DFT results

Compound; Symmetry; System; Method; Remark; Result; observed
ordered Zr0.25Ti0.75O2; No. 21; -; PBEsol; -; "lattice parameter along the a axis 5.405 Å; b-axis length 9.893 Å; lattice constant c 5.414 Å; mass density 4.162 g cm⁻³; mean nearest-neighbour distance 1.939 Å"; -
TiSiC2; No. 156; -; PBEsol; -; "Voigt–Reuss–Hill shear modulus 75.32 GPa; Hill-averaged Young's modulus 199.6 GPa; elastic stiffness constant C11 339.4 GPa; elastic stiffness constant C12 119.8 GPa; elastic stiffness constant C13 114.7 GPa"; -
Sm2Fe2In; P4/mbm; -; PBE; 4f levels left out; calculated lowest unoccupied minus highest occupied band energy on the Brillouin-zone sampling grid (can exceed the band gap, 0 if smaller than 0.1 eV) 0.00 eV; -
LiLaCdAs2; No. 47; -; PBEsol; -; bulk modulus 65 GPa; -
titanium(III) oxide; No. 166; at 6 GPa; GFN1-xTB (tight binding); -; calculated VBM–CBM gap 0.6 eV; Ti2O3 (corundum, R-3c) at ambient pressure: band gap 0.2 eV (approximate, semiconducting phase below 390 K)
WMoS4; P-6m2; -; rVV10; without LO-TO splitting; maximum zone-center phonon frequency (no LO-TO splitting) 444 cm^-1; -
CuBe2As2; P-3m1; -; MACE-MPA-0 (machine-learned potential); -; bulk modulus 80 GPa; -
ordered W0.5Mo0.5PAs; No. 8; +2% uniaxial strain along [001]; PBEsol; -; "d_max from W to its first coordination shell 2.596 Å; mean ε_trans -0.521 %"; -